Task: estimate the rVV10 result for SnGeS3 [R-3].
Answer: mass density 4.017 g/cc, mean nearest-neighbour distance 2.506 angstrom, a-axis length 6.405 angstrom, cell parameter along the c axis 20.07 angstrom and S-site bond length averaged over the 3 nearest neighbours 2.547 angstrom
As measured, SnGeS3 (monoclinic, P21/c) has a density of 3.879 g/cm³ (calculated from X-ray cell).

Q: What does DFT (r2SCAN) give for Mg2Ge2AsP3 [C2, No. 5]?
A: The mass density is 3.312 g/cc, the mean nearest-neighbour distance is 2.396 angstrom, the a-axis length is 12.17 angstrom, the cell length b is 5.794 angstrom, the cell parameter along the c axis is 5.834 angstrom and the β angle of the conventional unit cell is 118.2 degrees.

Q: What does r²SCAN+D3(BJ) give for AgHSe [Aem2, No. 39]?
A: The mass density is 5.193 g/cc, the mean nearest-neighbour distance is 1.818 angstrom, the a-axis length is 6.771 angstrom, the cell length b is 5.952 angstrom, the cell parameter along the c axis is 5.961 angstrom and the average first-shell bond length around the Se site is 1.471 angstrom.

Task: estimate the DFT (r2SCAN) result for AgK2RbO2 [I4/mmm, No. 139].
Answer: mass density 3.642 g/cc, mean nearest-neighbour distance 2.369 angstrom and a-axis length 5.389 angstrom

Task: estimate the DFT (r2SCAN) result for W2SeO5 [I4/mmm].
Answer: mass density 6.989 g/cc, mean nearest-neighbour distance 1.976 angstrom, a-axis length 5.328 angstrom, cell parameter along the c axis 8.816 angstrom, avg. distance from O to its 2 NNs 1.911 angstrom and avg. distance from Se to its 2 NNs 2.450 angstrom

Task: estimate the DFT-PBEsol result for Co4RhIr5 [Amm2, No. 38].
Answer: mass density 17.25 g/cc, mean nearest-neighbour distance 2.561 angstrom, a-axis length 3.732 angstrom, cell length b 3.733 angstrom, cell parameter along the c axis 17.96 angstrom and avg. distance from Rh to its 12 NNs 2.633 angstrom

Q: What does DFT (r2SCAN) give for Cu2LiBa [R3m, No. 160]?
A: The mass density is 4.886 g/cc, the mean nearest-neighbour distance is 2.674 angstrom, the a-axis length is 4.349 angstrom, the cell parameter along the c axis is 16.89 angstrom and the Li-site bond length averaged over the 6 nearest neighbours is 2.609 angstrom.

Q: What does hybrid DFT (HSE06) give for AlIn2YN4 [Cmmm, No. 65]?
A: The mass density is 7.011 g/cc, the mean nearest-neighbour distance is 2.198 angstrom, the a-axis length is 6.464 angstrom, the cell length b is 9.026 angstrom, the cell parameter along the c axis is 3.260 angstrom and the Y-site bond length averaged over the 6 nearest neighbours is 2.399 angstrom.

Q: What does DFT (r2SCAN) give for InZn3O4 [I-42m, No. 121]?
A: The mass density is 5.969 g/cc, the mean nearest-neighbour distance is 2.022 angstrom, the a-axis length is 4.711 angstrom, the cell parameter along the c axis is 9.402 angstrom and the In-site bond length averaged over the 4 nearest neighbours is 2.136 angstrom.

Task: estimate the DFT (r2SCAN) result for TiGeAs [I4mm].
Answer: mass density 6.756 g/cc, mean nearest-neighbour distance 2.684 angstrom, a-axis length 3.360 angstrom, cell parameter along the c axis 8.508 angstrom and Ti-site bond length averaged over the 10 nearest neighbours 2.766 angstrom

Task: estimate the r²SCAN+D3(BJ) result for InSb [P4/nmm].
Answer: mass density 6.793 g/cc, mean nearest-neighbour distance 2.972 angstrom, a-axis length 4.787 angstrom, cell parameter along the c axis 5.047 angstrom and Sb-site bond length averaged over the 4 nearest neighbours 2.972 angstrom
Experiment gives InSb (cubic -43m, F-43m) a density of 5770 kg/m³.

Task: estimate the r²SCAN+D3(BJ) result for La2IBr5 [Cm, No. 8].
Answer: mass density 5.078 g/cc, mean nearest-neighbour distance 3.050 angstrom, a-axis length 13.03 angstrom, cell length b 4.267 angstrom, cell parameter along the c axis 9.458 angstrom and β angle of the conventional unit cell 90.98 degrees